| Crystal | Symmetry | System | Theory | Remark | Result |
|---|---|---|---|---|---|
| rhombohedral Ba$_{2}$MgB$_{6}$O$_{12}$ | R$\bar{3}$, #148 | vacancy on the oxygen sublattice (V$_{\mathrm{O}}$), Wyckoff site 18f, x = 0.05, y = 0.22, z = 0.41 | HSE06 hybrid DFT | - | transition level above valence band (+2/0) 3.13 eV; transition level below conduction band (+2/0) 4.06 eV; transition level above valence band (0/-1) 5.89 eV; transition level below conduction band (0/-1) 1.30 eV; transition level above valence band (-1/-2) 6.48 eV; transition level below conduction band (-1/-2) 0.71 eV |
| alpha-Al2O3 | R-3c | C on Al's site next to Ti on Al's site | PBE0 | C_Al–Ti_Al(-1) has rearranged away from the named sites; C_Al–Ti_Al(-3) has rearranged away from the named sites | transition level above valence band (-1/-3) 6.37 eV |
| tetragonal AgCuCdSiTe$_{4}$ | I$\bar{4}$, #82 | vacancy on the silver sublattice (V$_{\mathrm{Ag}}$) | r²SCAN+rVV10 with HSE06 band edges | - | transition level above valence band (0/-1) 0.04 eV; transition level below conduction band (0/-1) 1.13 eV |
| trigonal Mg$_{2}$In$_{2}$Se$_{5}$ | P$\bar{3}$m1, #164 | vacancy on the selenium sublattice (V$_{\mathrm{Se}}$), 1a site at (0, 0, 0) | DD-RSH-CAM | further charges may be stable | transition level above valence band (+2/+1) 1.81 eV; transition level below conduction band (+2/+1) 0.06 eV; transition level above valence band (+1/0) 1.86 eV; transition level below conduction band (+1/0) 0.01 eV |